Calculations on silver zinc indium oxide (AgZn3InO5) in No. 1 with GGA-PBEsol yield a calculated density of 6.242 g/cc, a mean NN distance of 1.996 angstrom, a lattice parameter a of 5.421 angstrom, a unit cell dimension b of 5.808 angstrom, a lattice parameter c of 8.904 angstrom and a mean O-site bond distance (CN = 4) of 2.063 angstrom.